Computed values

CeZr₅C₄N₂ in P2₁/m, #11 | DFT (PBEsol) | density: 7.15 g/cm³ | energy above competing phases: 24 meV/atom | states at Fermi level: 0.33 per eV per atom
α-Ga₂O₃ | r2SCAN meta-GGA | density: 6.46 g/cm³ | energy above competing phases: 18 meV/atom | cohesive energy: 4.91 eV/atom; vs expt.: density = 6.48 g/cm³ (α, 293 K); Ga2O3 (C2/m): cohesive energy = 4.94 eV per atom (heats of formation)
Mg3ZnTe4 in P3m1 | r2SCAN+rVV10 | density: 4.97 g/cm³ | energy above competing phases: 88 meV/atom | cohesive energy: 2.95 eV/atom
NiZrN₂ in R3̄m, #166 | r2SCAN meta-GGA | density: 6.95 g/cm³ | energy above competing phases: 117 meV/atom | cohesive energy: 5.91 eV/atom
Li₃MgNbO₅ in P1̄, #2 | r2SCAN meta-GGA | density: 3.92 g/cm³ | energy above competing phases: 7 meV/atom | cohesive energy: 5.40 eV/atom
CsTaMoSe₂S₂ in Pmm2, #25, no spin | r2SCAN+rVV10 | density: 6.10 g/cm³ | cohesive energy: 5.00 eV/atom
MgCdZn₂Se₄ in I4̄2m, #121 | r2SCAN+rVV10 | density: 4.90 g/cm³ | energy above competing phases: 22 meV/atom | cohesive energy: 3.11 eV/atom
Be₁₂BC₇ in R3̄, #148 | r2SCAN meta-GGA | density: 2.48 g/cm³ | energy above competing phases: 221 meV/atom | cohesive energy: 5.30 eV/atom
MnZn₅In₁₁AlSn₆Sb₂₄ in P1, #1 | r2SCAN meta-GGA | density: 5.52 g/cm³ | energy above competing phases: 13 meV/atom | cohesive energy: 2.69 eV/atom
Th₃Ni₃Sb₄ in I4̄3d, #220 | r2SCAN+rVV10 | density: 10.28 g/cm³ | energy above competing phases: -190 meV/atom | cohesive energy: 5.51 eV/atom
AcPdTl in P6₃/mmc, #194 | r2SCAN meta-GGA | density: 10.86 g/cm³ | cohesive energy: 3.88 eV/atom | states at Fermi level: 0.722 per eV per atom
AuI in Cmcm, #63 | rev-vdW-DF2 | density: 8.71 g/cm³ | energy above competing phases: 91 meV/atom | states at Fermi level: 0.16 per eV per atom; vs expt.: AuI (tetragonal, P42/ncm): density = 8.25 g/cm³
MnCu₃As₂ in Pmma, #51 | r2SCAN meta-GGA | density: 7.51 g/cm³ | cohesive energy: 3.55 eV/atom | states at Fermi level: 0.272 per eV per atom
LaMo6Te8 in R-3 | r2SCAN meta-GGA | density: 7.49 g/cm³ | energy above competing phases: 33 meV/atom | cohesive energy: 4.23 eV/atom | states at Fermi level: 0.66 per eV per atom
Y₂Pt₂O₇ in Fd3̄m, #227 | r2SCAN meta-GGA | density: 8.55 g/cm³ | energy above competing phases: -120 meV/atom | cohesive energy: 5.84 eV/atom
La₃Th₂Ti₂N₈ in I4mm, #107 | r2SCAN meta-GGA | density: 7.80 g/cm³ | cohesive energy: 6.49 eV/atom | states at Fermi level: 0.131 per eV per atom
Mg₄TiO₅ in I4/mmm, #139 | r2SCAN meta-GGA | density: 3.92 g/cm³ | energy above competing phases: 108 meV/atom | cohesive energy: 5.40 eV/atom | states at Fermi level: 0.21 per eV per atom
Cs2MgTe2 in P42/mnm | r2SCAN+rVV10 | density: 3.30 g/cm³ | energy above competing phases: 260 meV/atom | cohesive energy: 2.71 eV/atom
LiMn₂Pt₅ in Cmmm, #65 | r2SCAN meta-GGA | density: 15.54 g/cm³ | energy above competing phases: 37 meV/atom | cohesive energy: 5.14 eV/atom | states at Fermi level: 0.44 per eV per atom
AlGeSe in R3̄m, #166 | r2SCAN+rVV10 | density: 4.08 g/cm³ | energy above competing phases: 12 meV/atom | cohesive energy: 4.08 eV/atom
Rb₁₅Ag₈Tb₈CuCl₄₈ in R3m, #160 | r2SCAN+rVV10 | density: 3.63 g/cm³ | energy above competing phases: 43 meV/atom
YNiWO6 in Pna21 | r2SCAN+U | density: 7.00 g/cm³ | energy above competing phases: 53 meV/atom
MgAgAs-type PrNiBi | r2SCAN+rVV10 | density: 9.41 g/cm³ | energy above competing phases: 88 meV/atom
NbGe₂ in Cmcm, #63 | r2SCAN meta-GGA | density: 7.87 g/cm³ | energy above competing phases: 148 meV/atom | cohesive energy: 4.91 eV/atom | states at Fermi level: 0.51 per eV per atom; vs expt.: NbGe2 (CrSi2 type, P6222): density = 8.295 g/cm³ (X-ray density)
Zn4FeAlO7 in P2/m | r2SCAN+U | density: 3.44 g/cm³ | energy above competing phases: 168 meV/atom
As2O5 in C2/c | r2SCAN meta-GGA | density: 4.79 g/cm³ | energy above competing phases: 80 meV/atom | cohesive energy: 3.98 eV/atom; vs expt.: As2O5 (P212121): cohesive energy = 4.32 eV per atom; As2O5 (phase not stated): density = 4.32 g/cm³ (amorphous powder)
AgMg₂ScS₄ in Cmmm, #65 | r2SCAN meta-GGA | density: 3.68 g/cm³ | cohesive energy: 4.29 eV/atom
Rb₃As₂Cl₉ in P3̄m1, #164 | r2SCAN+rVV10 | density: 3.11 g/cm³ | energy above competing phases: -35 meV/atom | cohesive energy: 3.01 eV/atom
Zr₃Si₂ in P4/mbm, #127 | r2SCAN meta-GGA | density: 5.85 g/cm³ | energy above competing phases: -27 meV/atom | cohesive energy: 6.21 eV/atom | states at Fermi level: 0.76 per eV per atom; vs expt.: density = 5.86 g/cm³ (D5_a tetragonal)
NdRuSi in P4/nmm, #129 | r2SCAN+rVV10 | density: 7.44 g/cm³ | energy above competing phases: -29 meV/atom | states at Fermi level: 0.68 per eV per atom
wurtzite-derived Mg₂SbN₃ | r2SCAN+rVV10 | density: 4.38 g/cm³ | energy above competing phases: 28 meV/atom | cohesive energy: 4.05 eV/atom
PaGe in Pnma, #62 | r2SCAN meta-GGA | density: 11.02 g/cm³ | energy above competing phases: 108 meV/atom | cohesive energy: 5.56 eV/atom | states at Fermi level: 1.69 per eV per atom